Computed values

a single Re adatom on Ag(111), unreacted with the surface by RPBE (remark: the same calculation in r2SCAN+rVV10 missed its lab check) → binding energy against the free atom (positive if bound) 1.44 eV
O at an interstitial site near the interface between (1-100)-oriented 4H-SiC and its SiO2 overlayer, d = 0.1 Å into a-SiO2 (interface 2), coordination 3 Si for charge +2 and 2 Si for charge -2, Fermi level at the 4H-SiC valence-band maximum, μ from O2 molecules by r2SCAN (remark: one site in one model; includes a wider rearrangement of the stack; the defect moves or rebonds away from this site; not checked against measurements) → formation energy (charge +1) -2.32 eV
amorphous In-Ga-Zn oxide (In:Ga:Zn = 1:2:1), O atom (bonded to 3 Ga; 2.05 Å from the defect) at an O vacancy (charge 0; the missing O was bonded to 1 In and 3 Ga; nearest metals Ga at 1.4 Å, In at 2.0 Å, Ga at 2.3 Å, Ga at 2.6 Å and Ga at 3.5 Å) by HSE06 on r2SCAN geometries (remark: such values missed their lab check; a learned potential made the glass) → quadrupole coupling C_Q of ¹⁷O 5.95 MHz
hexagonal lanthanum(III) oxide (space group #164), N-N pair (N_O–N_O), charge +2, spin 1, on the O site with 6 La at a mean 2.73 Å and the O site with 4 La at a mean 2.39 Å, about Cs symmetry, nucleus: La with 5 O at 2.28 to 2.66 Å and 2 N at 2.47 to 3.04 Å, 3.04 Å from the atom with the most spin, mean of 2 alike by DD-PBE0 on HSE06 geometries (remark: the isotropic part lacks core polarization) → isotropic ¹³⁹La hyperfine coupling a 34.2 MHz, axial ¹³⁹La hyperfine coupling b (A∥ = a + 2b) 7.89 MHz
rock salt GaN with Li on 8.33% of the cation sites and P on 8.33% of the cation sites, stress-free, one quasi-random Ga40Li4P4N48 cell by r2SCAN+rVV10 (remark: not checked against measurements) → lattice constant a 4.230 Å
amorphous Al2O3 film on amorphous InGaZn4O7, Al atom (bonded to 5 O at 1.80 to 1.98 Å; 2.0 Å from the defect's centre; at the interface) at an O vacancy (charge +2; 0.1 Å into the amorphous Al2O3 from the interface) in a stack by r2SCAN ΔSCF on HSE06 geometries (remark: atoms' shifts narrowly missed their lab check; one small model of the interface; includes a wider rearrangement of the stack; the frozen core made Al's shifts 12% off in test molecules) → core-level Al 2p binding-energy shift (relative to the mean line inside the amorphous Al2O3 without the defect) 0.97 eV
gas-phase dissociative electron attachment e⁻ + Pt(OH)(dmap) → Pt(OH)⁻ + dmap, dmap: 1-dimethylamino-2-propoxo by B2GP-PLYP-D3(BJ)//ωB97X-D3(BJ) (remark: not checked against measurements) → thermochemical threshold energy at 0 K 2.48 eV
pristine α-Fe2O3(01-12), reaction Fe(hfac)* + Hhfac(g) → Fe(hfac)2* + H* (on O) at a top Fe atom (originally bonded to 5 O), surface unit cell of 1.35 nm² by rev-vdW-DF2//r2SCAN+rVV10 (remark: not checked against measurements; a state may be metastable; crowded by its periodic images) → reaction energy of the ligand's uptake -0.51 eV